compound, space group, system, method, remark, me* [m₀]
MoW3Os2Te8, P1, -, PBEsol+U, -, 0.75
Bi5SbS9, "Cm, No. 8", -, r²SCAN+D4, -, 0.23
In2SnMoO8, "Cmmm, No. 65", -, r²SCAN, -, 0.63
Ba2CaGa2P4, "C2/m, No. 12", -, TASK, -, 0.34
AlIn4GaP4As2, "Cm, No. 8", -, r²SCAN, -, 0.09
CsLaTe2, "R3m, No. 160", -, HISS, -, 0.55
BaSrPbV2O8, R3m, -, GAM, -, 1.22
ordered In0.75Ga0.25VO4, "C2, No. 5", -, r²SCAN, doubtful, 2.59
lead ferrotantalate (Pb2FeTaO6), "I4/m, No. 87", -, HSE06, not the ground state; doubtful, 0.88
Mg2Zn2Se3Te, Cm, -, HISS, -, 0.18
SrBi2O4, R-3m, "sheet, 2 layers", HSE06+D3, -, 1.20
ordered Hf0.75Ti0.25SSe, "Pm, No. 6", -, r²SCAN+D3(BJ), doubtful, 0.65
ordered Hf0.25Zr0.75Se3, "Cm, No. 8", -, r²SCAN+rVV10, -, 0.42
cadmium diiodide (CdI2), "P-3m1, No. 164", "nanosheet, 1 layer", r²SCAN+D3(BJ), -, 0.47
CrSeI, P21/m, "sheet, 1 layer", HSE06, -, 0.51
Na5HCl4, "I4/mmm, No. 139", -, r²SCAN, -, 0.42
BiSbSe3, "Pmn21, No. 31", -, HSEsol, -, 0.31
ordered In0.4Al0.6P, "C2, No. 5", -, r²SCAN, doubtful, 0.35
Ca6HfSe8, "Fm-3m, No. 225", -, AK13, -, 1.02
ordered Ga0.4Al0.6Sb0.2P0.8, "Cm, No. 8", -, GGA-PBEsol, -, 0.34
BaSn2Te3, "P-1, No. 2", -, r²SCAN, doubtful, 0.17
ordered BaPdSe1.5S0.5, "Pm, No. 6", -, r²SCAN, -, 0.49
stannous selenide (SnSe), "P21/m, No. 11", "nanosheet, 2 layers", r²SCAN, "doubtful: the cells may differ in a second way, such as a distortion that only some of them made, so their differences needn't come from the stated change", 0.18
Ga6Te2Se3S, "Cm, No. 8", -, LDA, -, 0.20
Sn3Sb6Te7Se5, "P1, No. 1", -, r²SCAN+rVV10, -, 0.18
SbTeSe, C2/m, -, r²SCAN, doubtful: the gap is so narrow that the bands may be inverted, 0.21
YAgSSe, R-3m, -, rev-vdW-DF2, -, 0.28
SrBeSbH, "P3m1, No. 156", -, LDA, -, 0.57
ordered Cd0.6Hg0.2Zn0.2S, "R3m, No. 160", -, PBEsol+D3, -, 0.09
Pb4SnSe2Te3, "Cm, No. 8", -, r²SCAN+rVV10, doubtful, 0.16
Sc4GeO8, C2/m, -, HSEsol, -, 0.78
YLuW2N6, C2/c, -, GGA-PBEsol, -, 1.30